Simulation summary

InGa2BSb3P (Cm), biaxially strained by +2% in the (010) plane by r2SCAN -> lowest ω_opt(Γ) (< 0 if imaginary) 40.61 1/cm
Ti2Os3P2 (R3m) by PBEsol+U -> lowest ω_opt(Γ) (< 0 if imaginary) 102.8 1/cm
HfTa3P4 (Pm-3m) by PBEsol -> lowest ω_opt(Γ) (< 0 if imaginary) -92.55 1/cm
GeSi3 (Cm) by r2SCAN -> lowest ω_opt(Γ) (< 0 if imaginary) 91.24 1/cm
AlGaNP (P1) by PBEsol -> lowest ω_opt(Γ) (< 0 if imaginary) 106.2 1/cm
Cs4Na2PAs (P-6m2) by HSE06 (remark: doubtful: it relaxed to a cell whose proportions differ from the given one's by over 8%) -> lowest ω_opt(Γ) (< 0 if imaginary) 14.73 1/cm
HgZn3Se2Te2 (P3m1), +1.5% uniaxial strain along [11-20] by PBEsol -> lowest ω_opt(Γ) (< 0 if imaginary) 20.83 1/cm
CuAl2AsSe2 (I-4m2) by r2SCAN -> lowest ω_opt(Γ) (< 0 if imaginary) 55.57 1/cm, phonon thermal conductivity κ_ph in the plane normal to c at 300 K 10.55 W/(m K)
PdGaAl (F-43m) by SevenNet-0 (machine-learned potential) -> lowest ω_opt(Γ) (< 0 if imaginary) 158.8 1/cm
BN (P-6m2), at 4.5 GPa by r²SCAN+rVV10 -> lowest ω_opt(Γ) (< 0 if imaginary) 79.08 1/cm
MgNi2Al (P4/mmm), uniaxial strain ε = +2.25% along [110] by MACE-MPA-0 (machine-learned potential) -> lowest ω_opt(Γ) (< 0 if imaginary) 138.1 1/cm
Cs2CaCl4 (I4/mmm) by PBEsol -> lowest ω_opt(Γ) (< 0 if imaginary) 35.08 1/cm, mean clamped-ion dielectric constant 2.658, long-wavelength refractive index n_∞ averaged over polarisation directions 1.630, refractive index difference n_e − n_o 0.003